1. PbSrHf2O6 (space group Fm-3m): DFT-LDA Voigt–Reuss–Hill shear modulus 103.2 GPa, E_VRH 262.3 GPa, c11 394.3 GPa, c12 89.80 GPa, c44 79.15 GPa
2. sulvanite copper niobium sulfide: GGA-PBE Voigt–Reuss–Hill shear modulus 23.72 GPa, E_VRH 59.55 GPa, c11 91.16 GPa, c12 15.22 GPa, c44 17.15 GPa
3. CoPt3Si8 (space group Cmmm): MACE-MPA-0 (machine-learned potential) Voigt–Reuss–Hill shear modulus 30.69 GPa, E_VRH 86.24 GPa
4. Ba3SiSe (space group Pm-3m): GGA-PBE (remark: doubtful) Voigt–Reuss–Hill shear modulus 10.76 GPa, E_VRH 27.74 GPa, c11 63.27 GPa, c12 1.23 GPa, c44 4.29 GPa, Hill-averaged Poisson ratio 0.289
5. ScSbSTe2 (space group R3m): optB88-vdW Voigt–Reuss–Hill shear modulus 25.50 GPa, E_VRH 63.55 GPa, c11 85.94 GPa, c12 24.70 GPa, c13 24.76 GPa, c33 60.34 GPa
6. AsSbSe3 (space group Pnma): PET-OMat-S+D3(BJ) (machine-learned potential) Voigt–Reuss–Hill shear modulus 11.65 GPa, E_VRH 30.73 GPa, Hill-averaged Poisson ratio 0.319
7. MoNbCo6 (space group P4/mmm): PET-OMat-S (machine-learned potential) Voigt–Reuss–Hill shear modulus 116.9 GPa, E_VRH 296.8 GPa, c11 319.1 GPa, c12 165.1 GPa, c13 161.5 GPa, c33 321.3 GPa
8. Cd2STe (space group P3m1): SevenNet-0 (machine-learned potential) Voigt–Reuss–Hill shear modulus 10.25 GPa, E_VRH 28.25 GPa, c11 51.79 GPa, c12 33.00 GPa, c13 29.22 GPa, c33 61.99 GPa
9. ordered Sc0.8Al0.2N (space group R-3m): PET-MAD-S 1.6 (machine-learned potential) Voigt–Reuss–Hill shear modulus 163.8 GPa, E_VRH 390.1 GPa, c11 435.5 GPa, c12 110.3 GPa, c13 84.43 GPa, c33 461.6 GPa
10. CsPbBrCl2 (space group P4/mmm): PET-OMat-S (machine-learned potential) Voigt–Reuss–Hill shear modulus 8.80 GPa, E_VRH 23.09 GPa, c11 47.85 GPa, c12 8.19 GPa, c13 7.01 GPa, c33 44.67 GPa
11. Ti2Sn3O10 (space group P4_2/mnm): rigid-ion Morse (force field) Voigt–Reuss–Hill shear modulus 122.7 GPa, E_VRH 310.1 GPa, energy per atom referenced to the Cmm2 atomic arrangement -2.071 meV/atom, Hill-averaged Poisson ratio 0.264, longitudinal wave speed cL in a polycrystal 8.005 km s⁻¹, vt (polycrystal) 4.533 km s⁻¹
12. In5GaSe5S (space group P3m1): PBE+D3(BJ) Voigt–Reuss–Hill shear modulus 16.27 GPa, E_VRH 41.22 GPa, c11 70.43 GPa, c12 22.30 GPa, c13 14.50 GPa
13. HfTaSiGe (space group Pmn2_1): PET-OMat-S (machine-learned potential) Voigt–Reuss–Hill shear modulus 57.23 GPa, E_VRH 150.8 GPa
14. WCrO6 (space group P2_1): PET-OMat-S (machine-learned potential) Voigt–Reuss–Hill shear modulus 51.53 GPa, E_VRH 127.4 GPa, Hill-averaged Poisson ratio 0.236, longitudinal wave speed cL in a polycrystal 5.397 km s⁻¹, vt (polycrystal) 3.172 km s⁻¹, Debye temperature ΘD from the average sound velocity 440.2 K
15. CdSc2S4 (space group Aem2): MACE-MPA-0 (machine-learned potential) Voigt–Reuss–Hill shear modulus 8.91 GPa, E_VRH 23.85 GPa, maximum zone-centre vibrational frequency of the computational cell 362.3 cm^-1, energy per atom referenced to the I-4 atomic arrangement 18.91 meV/atom, Hill-averaged Poisson ratio 0.338, longitudinal wave speed cL in a polycrystal 3.573 km s⁻¹
16. ordered MgS0.5Te0.5 (space group P3m1): GGA-PBEsol Voigt–Reuss–Hill shear modulus 13.76 GPa, E_VRH 37.36 GPa, c11 64.95 GPa, c12 36.16 GPa, c13 31.77 GPa
17. PtNiCu6 (space group P4/mmm): EAM (force field) Voigt–Reuss–Hill shear modulus 59.43 GPa, E_VRH 157.1 GPa, c11 189.6 GPa, c12 128.3 GPa, c13 125.0 GPa, c33 187.8 GPa
18. Fe7Pt8Ni (space group Cmmm): EAM (force field) Voigt–Reuss–Hill shear modulus 56.82 GPa, E_VRH 156.5 GPa, Hill-averaged Poisson ratio 0.377, longitudinal wave speed cL in a polycrystal 4.210 km s⁻¹, vt (polycrystal) 1.868 km s⁻¹, Debye temperature ΘD from the average sound velocity 268.2 K
19. IrNi3GeSi3 (space group Pm): PET-OMat-S (machine-learned potential) Voigt–Reuss–Hill shear modulus 69.36 GPa, E_VRH 182.6 GPa, Hill-averaged Poisson ratio 0.316, longitudinal wave speed cL in a polycrystal 5.591 km s⁻¹, vt (polycrystal) 2.899 km s⁻¹, Debye temperature ΘD from the average sound velocity 408.7 K
20. SrPbNb2O6 (space group P4/mmm): MACE-MPA-0 (machine-learned potential) Voigt–Reuss–Hill shear modulus 57.11 GPa, E_VRH 154.3 GPa, c11 306.1 GPa, c12 109.0 GPa, c13 110.4 GPa, c33 280.5 GPa
21. Sr2TaSnO6 (space group C2/m): SevenNet-l3i5 (machine-learned potential) Voigt–Reuss–Hill shear modulus 51.09 GPa, E_VRH 133.6 GPa
22. HfSi4C5 (space group R3m): PET-OMat-S (machine-learned potential) Voigt–Reuss–Hill shear modulus 94.90 GPa, E_VRH 243.8 GPa, Hill-averaged Poisson ratio 0.284, longitudinal wave speed cL in a polycrystal 7.799 km s⁻¹, vt (polycrystal) 4.282 km s⁻¹, Debye temperature ΘD from the average sound velocity 634.1 K
23. YGaAl2N4 (space group P-42m): PET-OMat-S (machine-learned potential) Voigt–Reuss–Hill shear modulus 58.35 GPa, E_VRH 155.4 GPa, c11 211.9 GPa, c12 122.7 GPa, c13 125.6 GPa, c33 215.2 GPa
24. Ga2O3 (gallium(III) oxide) (space group P-3m1): GGA-PBE Voigt–Reuss–Hill shear modulus 14.39 GPa, E_VRH 39.51 GPa, c11 226.8 GPa, c12 187.7 GPa, c13 7.16 GPa [measured: Ga2O3 (β, C2/m): shear modulus = 88 GPa (Voigt average from measured single-crystal stiffnesses), Young's modulus = 261 GPa (single crystal, nanomechanical resonators)]
25. SbNbAs2I2 (space group Imm2): PET-OMAD-S (machine-learned potential) Voigt–Reuss–Hill shear modulus 11.83 GPa, E_VRH 28.40 GPa
26. BaAgBi (space group P63/mmc): MACE-MPA-0 (machine-learned potential) Voigt–Reuss–Hill shear modulus 19.58 GPa, E_VRH 48.03 GPa, c11 68.80 GPa, c12 23.88 GPa, c13 15.40 GPa, c33 34.65 GPa
27. InGa2Sb2As (space group Cm): PET-MAD-S 1.6 (machine-learned potential) Voigt–Reuss–Hill shear modulus 28.63 GPa, E_VRH 72.08 GPa, Hill-averaged Poisson ratio 0.259, empirical-model Hv 4.323 GPa, longitudinal wave speed cL in a polycrystal 3.983 km s⁻¹, vt (polycrystal) 2.273 km s⁻¹
28. ordered Si0.5Ge0.5 (space group R-3m): GGA-PBE Voigt–Reuss–Hill shear modulus 55.73 GPa, E_VRH 133.6 GPa, c11 155.6 GPa, c12 37.48 GPa, c13 28.85 GPa
29. Sn2Ge5C (space group R3m): PET-OMat-S (machine-learned potential) Voigt–Reuss–Hill shear modulus 37.00 GPa, E_VRH 91.73 GPa, c11 107.8 GPa, c12 33.64 GPa, c13 28.28 GPa, c33 133.6 GPa
30. wurtzite indium antimonide (space group P6_3mc), at 0.5 GPa: MACE-MPA-0 (machine-learned potential) Voigt–Reuss–Hill shear modulus 17.76 GPa, E_VRH 46.67 GPa, c11 66.14 GPa, c12 35.64 GPa, c13 23.66 GPa, c33 77.90 GPa [measured: InSb (F-43m) at ambient pressure: shear modulus = 23 GPa (isotropic average); InSb (zincblende, F-43m) at ambient pressure: Young's modulus = 61.9 GPa (isotropic polycrystal average)]
31. hexagonal diamond silicon: SCC-DFTB (tight binding) Voigt–Reuss–Hill shear modulus 61.86 GPa, E_VRH 153.3 GPa, total energy with respect to the diamond structure 9.84 meV/atom, Hill-averaged Poisson ratio 0.239, empirical-model Hv 9.341 GPa [measured: Si (Fd-3m): shear modulus = 63.7 GPa (300 K), Poisson's ratio = 0.23 (polycrystal), microindentation hardness = 11.27 GPa; Si (phase not stated): Young's modulus = 164 GPa (polycrystal, indentation modulus, as-grown fluidized-bed granules, nanoindentation)]
32. Cs2LiBiI6 (space group P4/mmm): PET-OMat-S (machine-learned potential) Voigt–Reuss–Hill shear modulus 4.54 GPa, E_VRH 11.94 GPa, c11 34.16 GPa, c12 5.93 GPa, c13 5.30 GPa, c33 10.41 GPa